Computed values

Calculations on tetragonal Hf5MoNi4 [P4/mmm] with HSE yield a formation energy of -0.28 eV per atom. With optPBE-vdW, we obtain for triclinic SrLa2Al2Ge4 [P-1] (P-1 configuration) a density of states within about 0.4 eV of the Fermi level of 0.469 states/eV per atom.